Calculated properties

hexagonal Pt5Ca [P6/mmm] | r²SCAN | relative increase in electrical resistivity with temperature at room temperature 0.34 % per K | 77 K resistivity 3.6 μΩ cm | lowest 8 nm nanowire resistivity among the three axes at room temperature 18 μΩ cm | current-weighted MFP at room temperature 7.4 nm | transport relaxation time τtr (Drude model, 300 K) 11 fs | electronic contribution to the thermal conductivity at room temperature (Wiedemann–Franz law) 42 W/mK
orthorhombic SnZrSeS3 [Pmn21] | r²SCAN+rVV10 | RMS atomic displacement (Zr, a axis, 298 K) 0.103 Å | square root of the b-axis mean-square displacement of Zr at 298 K 0.106 Å | rms displacement of Zr along c at 298 K 0.177 Å | RMS atomic displacement (Sn, a axis, 298 K) 0.087 Å | square root of the b-axis mean-square displacement of Sn at 298 K 0.113 Å | rms displacement of Sn along c at 298 K 0.174 Å
rhombohedral AlMg16Ba2 [R3m] | r²SCAN | ħΩ_p 2.9 eV | rms Fermi velocity 0.44 ×10⁶ m/s | N(EF) for both spins 0.43 per eV per atom | EPC constant λ 0.29 | transport EPC parameter 0.29 | phonon energy at which the cumulative transport electron-phonon coupling reaches half its total 17 meV
Ba3Nb2O7 [I4/mmm] | r²SCAN | rms displacement of Ba along c at 298 K 0.075 Å | rms thermal displacement of Ba atoms normal to the c axis at 298 K 0.083 Å | rms displacement of Nb along c at 298 K 0.062 Å | rms thermal displacement of Nb atoms normal to the c axis at 298 K 0.055 Å | rms displacement of O along c at 298 K 0.081 Å | rms thermal displacement of O atoms normal to the c axis at 298 K 0.084 Å
AgRh(SO4)2 [C2/m] | r²SCAN | closest S–O contact distance 1.44 Å | closest Rh–O contact distance 2.02 Å | closest Ag–O contact distance 2.47 Å
Cu2CoSiO5 [C2/m] | r²SCAN+U | root-mean-square displacement of Cu along one axis at 298 K 0.087 Å | root-mean-square displacement of Co along one axis at 298 K 0.087 Å | root-mean-square displacement of Si along one axis at 298 K 0.070 Å | root-mean-square displacement of O along one axis at 298 K 0.085 Å
monoclinic ScY5N6 [C2/m] | HSE06 + spin-orbit coupling | intrinsic conductivity per unit relaxation time (σ/τ) at T = 600 K 0.00034 ×10¹⁸ per Ω m s | intrinsic conductivity per unit relaxation time (σ/τ) at T = 900 K 0.019 ×10¹⁸ per Ω m s
tetragonal BeCd4Te5 [I-4], at 300 K | r²SCAN+rVV10 | κ_lat (a axis) 3.8 W/mK | b-direction phonon thermal conductivity kph 3.8 W/mK | c-axis phonon thermal conductivity kph 3.2 W/mK
PtGeF6 [C2/m] | r²SCAN and r²SCAN+rVV10 | static dielectric constant κ 5.0
rhombohedral NiLa2Ba2Te2O12 [R-3] | r²SCAN+U | phonon cutoff frequency 727 1/cm | highest LO phonon frequency at Γ 726 1/cm | centroid of the phonon DOS 324 1/cm | Debye temperature from the mean phonon frequency 622 K | largest phonon DOS gap 42 1/cm | zero-point vibrational energy 60.3 meV atom⁻¹
tetragonal TiGeO4 [I-4m2], negative charge carriers (e⁻) | HSE06 + spin-orbit coupling | Seebeck coefficient S at T = 900 K and doping concentration 1e+18 cm⁻³ -708 uV/K | Seebeck coefficient S at T = 900 K and doping concentration 1e+19 cm⁻³ -510 uV/K | Seebeck coefficient S at T = 900 K and doping concentration 1e+20 cm⁻³ -312 uV/K | Seebeck coefficient S at T = 900 K and doping concentration 1e+21 cm⁻³ -120 uV/K
hexagonal Cu6GeWS8 [P63mc], at 300 K | r²SCAN | median mean free path of heat carriers 160 nm | median group velocity vg of the heat carriers 2.2 km/s | median relaxation time of heat-carrying phonons 70 ps
orthorhombic Al2Ru [Fddd], at 600 K | r²SCAN | phonon frequency below which 50% of the heat is carried 115 1/cm | phonon frequency below which 90% of the heat is carried 297 1/cm
tetragonal Mg4TeSe2S [P-4m2] | r²SCAN and r²SCAN+rVV10 | static dielectric constant κ 6.8
α-Sr3P2O8 [R-3m] | r²SCAN | average vibrational frequency of the strontium atoms 131 1/cm | average vibrational frequency of the phosphorus atoms 644 1/cm | average vibrational frequency of the oxygen atoms 484 1/cm
Nb3Cl8 [P-3m1] | r²SCAN+rVV10 | convex hull distance ΔE_hull 0.0 meV atom⁻¹ | cohesion energy 4.46 eV per atom | crystallographic density Dx 3.87 g/cm^3; vs experiment: density = 3.87 g/cm³ (single crystal, X-ray density, Weissenberg X-ray diffraction)